With r2SCAN+rVV10, we obtain for initially bare (110)-oriented rutile SnO2 after replacement of 2.3 × 10¹⁴ O atoms/cm² with 2 F per atom removed (1.29 nm² slab cell) (remark: from a provisional projection; sensitive to the slab's thickness) a mean F-Sn ICOHP for added F bonded to 2 Sn of -3.71 eV and a mean ICOBI per F–Sn bond, added F with 2 Sn neighbours of 0.34.